* MgCdZnO$_{3}$ (P6$_{3}$mc): GGA-PBEsol reciprocal of the direction-averaged inverse hole effective mass 0.721 m₀, modulus of rigidity (Hill average) 32.38 GPa, E$_{Hill}$ 88.97 GPa, C11 156.5 GPa, C12 92.62 GPa